## reduced-density amorphous InGaZnO$_{4}$ (ρ = 4.75 g cm⁻³), O atom (bonded to 2 In, 1 Ga and 1 Zn; 2.44 Å from the defect) at an O vacancy (charge 0; the missing O was bonded to 3 In; nearest metals In at 1.9 Å, In at 2.1 Å, In at 2.4 Å, Ga at 3.3 Å and Ga at 3.6 Å)
LAK on r2SCAN geometries results
remark: such values missed their lab check; a learned potential made the glass
nuclear quadrupole coupling constant C_Q of ¹⁷O: 2.15 MHz